Computed values

| Compound | Symmetry | Case | Functional | Result |
|---|---|---|---|---|
| wulfenite (PbMoO4) | - | (001) face, 15.4 Å thick film | r2SCAN+rVV10 | conduction band minimum below the vacuum level 4.4 eV |
| orthorhombic Nb3Mo5N8 | Pmm2 | neutral V_N defect (site 1 of 4), 32 atoms per supercell | GGA-PBE | electronic DOS in a window of about ±0.4 eV centered on the Fermi energy 0.374 states/eV per atom |
| tetragonal Ga2AlP2As | I-4m2 | - | revPBE | calculated band gap 1.5 eV |
| MnWO4 | P2/c | (001) surface, 7.5 Å film | PW91 | total magnetic moment per atom 0.8 μB/atom |
| orthorhombic RuNbO4 | Cmmm | - | GGA-PBEsol | electronic DOS in a window of about ±0.4 eV centered on the Fermi energy 0.653 states/eV per atom |
| alpha-TiCl3 | R-3 | nanosheet, 1L | PBE+D3(BJ) | nearest-neighbor distance averaged over all atoms 2.415 angstrom; vertical height h between the lowest and highest atoms 2.830 angstrom; cell parameter a 5.949 angstrom |
| Cu2MnSiS4 | Pmn21 | - | GGA-PBE | atomic volume 19 Å³ per atom |
| orthorhombic ordered In0.25Al0.25Ga0.5Sb | Pmm2 | Cd_Al defect, sublattice concentration 1/4 | PET-OMat-S (machine-learned potential) | energy of substitution 0.4 eV |
| (11-20)-oriented trigonal ordered In0.5Ga0.5P surface | P3m1 | 4.0 Å thick film | GGA-PBEsol | conduction band minimum below the vacuum level 3.8 eV |
| MgZn4S4O | Imm2 | - | r²SCAN | average electron effective mass 0.23 m0 |
| monoclinic SnPtS2Se2 | P2/m | - | rev-vdW-DF2 | atomic volume 23 Å³ per atom |
| ordered AlTe0.5Se0.5 | - | Sn_Al defect (next to 1 Al and 3 Te) in a sheet, sublattice concentration 1/18 | revPBE+D3 | largest single-site spin moment (m_max) 0.044 μB |
| (11-20)-oriented trigonal ordered CdSe0.5Te0.5 surface | P3m1 | 4.4 Å thick film | HSE06+D3(BJ) | calculated band gap 3.1 eV |
| Li4Mg | C2/m | - | GGA-PBEsol | smallest interatomic separation 2.795 angstrom |
| CsI | - | (110) film, about 11 Å thick, with K for the outermost Cs | HSEsol | calculated direct gap Eg,dir 4.230 eV |
| orthorhombic Mo2C | - | W_Mo defect, 6.25% W doping | DFT-LDA | electronic DOS in a window of about ±0.4 eV centered on the Fermi energy 0.543 states/eV per atom |